Simulation summary

amorphous SiO2 with 4.1 OH per nm², bis(ethylcyclopentadienyl)ruthenium adsorbed on a full inhibitor layer of benzoic acid (bound by PhCOOH + OH* → C7H5O2* + H2O; 3.4 per nm²), 1.45 nm² cell; rev-vdW-DF2//r2SCAN+rVV10 (remark: not checked against measurements; one patch of a glass that a learned potential made; the slab has a lower form); E_ads of the molecule (negative = bound): -0.69 eV
amorphous HfO2 surface with an OH density of 6.7 nm⁻², reaction Ge2H6 → GeH3* + GeH3*, supercell area 1.19 nm², p_gas = 10 Pa; transition-state theory on HSE06-D3(BJ)//r2SCAN+rVV10 (remark: r2SCAN+rVV10 missed its lab check on sticking probabilities; a lower path may exist; one patch of a glass that a learned potential made; the product can fall back, so it assumes a further step that takes 1 s; with estimated vibrations); log10 of the net rate per site in s⁻¹ at 150 °C, for this reaction in the absence of competing ones: -11.1; log10 of the net rate per site in s⁻¹ at 250 °C, for this reaction in the absence of competing ones: -11.5; log10 of the net rate per site in s⁻¹ at 350 °C, for this reaction in the absence of competing ones: -11.8; log10 of the net rate per site in s⁻¹ at 450 °C, for this reaction in the absence of competing ones: -12.0
bare W(110) slab, reaction MoCl5 → MoCl5* (between the inhibitors) at a full inhibitor layer of pinacolborane (bound by HBpin → BC6H12O2* + ½ H2; 2.7 per nm²), 1.48 nm² supercell; optB88-vdW//r2SCAN+rVV10 (remark: not checked against measurements; the inhibitors move aside, over an unknown barrier; the top may be a constrained point on the way into the layer); transition-state level, with the zero of energy at the separated reactants: -0.77 eV
pristine (100) surface of TiN, (cyclopentadienyl)tris(dimethylamido)zirconium adsorbed, 1.16 nm² supercell; r2SCAN+rVV10 (remark: not checked against measurements; crowded by its periodic images); E_ads of the molecule (negative = bound): -2.45 eV
bare Ru(0001) slab, reaction Ru(acac)2(CO)2 → Ru(acac)(CO)2* + acac* (Ru(acac)2(CO)2 = bis(acetylacetonato)dicarbonylruthenium) at a full inhibitor layer of acetic acid (bound by AcOH → C2H3O2* + ½ H2; 7.6 per nm²), supercell area 1.57 nm², p_gas = 10 Pa; transition-state theory on optB88-vdW//r2SCAN+rVV10 (remark: not checked against measurements; a surface atom is drawn up, over an unknown barrier; from a constrained structure, not a true saddle; with estimated vibrations); log10 of the forward rate constant from the adsorbed state (s⁻¹) at 250 °C: -55.3